Computed values

transition-state theory on rev-vdW-DF2//r2SCAN+rVV10 (no better than guessing on published processes) run on clean Mo(110) vs. amorphous SiO2 with 4.1 OH/nm², initial uptake of MoOF4 with no inhibitor, precursor gas at 10 Pa (remark: this method missed its lab check on sticking probabilities; first steps on ideal surfaces, not a film's selectivity; one patch of a glass that a learned potential made; the slab has a lower form; this approach missed its lab check on selectivity; uptake on Mo(110) may be too high) finished: orders of magnitude by which uptake on Mo(110) is faster than on SiO2 at 250 °C = 0.7, orders of magnitude by which uptake on Mo(110) is faster than on SiO2 at 400 °C = 1.5, orders of magnitude by which uptake on Mo(110) is faster than on SiO2 at 550 °C = 2.1